Calculated properties

We ran r2SCAN+rVV10 on Si₂Cl₆ adsorbed on a bare anatase TiO₂(101) slab (molecular adsorption, coverage 0.86 nm⁻²) (remark: at best metastable, as a reacted form is lower in r2SCAN+rVV10) and found that its d_min(Cl_ads-Ti_surf) is 2.87 angstrom, its largest Δd(Si-Si) on adsorption is 0.043 angstrom and its largest change in silicon-chlorine bond length on adsorption is 0.025 angstrom.
When the MoCl₅ adsorption complex on O-terminated TiN(111), with the O overlayer continuing the N sublattice at 1 ML and one third of its atoms bonded to H (molecular adsorption, coverage 1.08 nm⁻²) is calculated with rev-vdW-DF2 (remark: an idealized termination; a bond of the surface opens), the d_min(Cl_ads-Ti_surf) is 2.44 angstrom.
When SiH₂Cl₂(ads) on TiSi(210) (Si-term., b < c < a) is calculated with rev-vdW-DF2, the d_min(Cl–Ti), adsorbate Cl to surface Ti is 2.48 angstrom, the d_min(Si–Ti), adsorbate Si to surface Ti is 2.51 angstrom, the d_min(H–Ti), adsorbate H to surface Ti is 1.82 angstrom, the maximum Cl-Si bond length within the adsorbate is 2.29 angstrom and the maximum Si-H bond length within the adsorbate is 1.69 angstrom.
We ran r2SCAN+rVV10 on AlMe2Cl adsorbed on bare tetragonal SrTiO3(001), TiO2-ended (molecular adsorption, coverage 0.83 nm⁻²) (remark: partly dissociated, with a bond stretched by over 18%; the real surface's reconstruction is left out; at best metastable, as a reacted form is lower in r2SCAN+rVV10) and found that its d_min(Cl_ads-Ti_surf) is 2.81 angstrom, its d_min(C_ads-Ti_surf) is 2.24 angstrom, its d_min(Al_ads-O_surf) is 1.88 angstrom, its largest change in aluminum-carbon bond length on adsorption is 0.360 angstrom and its largest change in aluminum-chlorine bond length on adsorption is 0.211 angstrom.
We ran r2SCAN+rVV10 on the SnCl₄/C54-TiSi₂(001) adsorption system with a bare substrate (molecular adsorption, coverage 0.64 nm⁻²) (remark: partly dissociated, with a bond stretched by over 18%; the thin slab distorts; the surface is metastable, as it has a lower form; at best metastable, as a reacted form is lower in r2SCAN+rVV10) and found that its d_min(Cl_ads-Ti_surf) is 2.37 angstrom and its largest change in tin-chlorine bond length on adsorption is 0.583 angstrom.
When atomic chlorine on the bare Ti(0001) surface (coverage of 0.84 nm⁻²) is calculated with r2SCAN+rVV10 (remark: the slab's magnetism is unchecked; the slab's magnetism is probably much exaggerated), the d_min(Cl_ads-Ti_surf) is 2.50 angstrom.
We ran r2SCAN+rVV10 on HCl adsorbed on bare TiC(100) (coverage 0.82 per nm², reacted: split into Cl (on Ti) and H (on C), 1 Cl-H bond opened) and found that its d_min(Cl_ads-Ti_surf) is 2.53 angstrom and its d_min(H_ads-C_surf) is 1.09 angstrom.
We ran rev-vdW-DF2 on SiHCl₂ adsorbed on Ti₅Si₃(0001) exposing both Si and Ti atoms (remark: the program warned about an electronic state; some starts fell apart, so it may be short-lived) and found that its d_min(Cl–Ti), adsorbate Cl to surface Ti is 2.68 angstrom, its d_min(Si–Ti), adsorbate Si to surface Ti is 2.48 angstrom, its Cl-Si bond length of the adsorbed species is 2.15 angstrom and its Si-H bond length of the adsorbed species is 1.56 angstrom.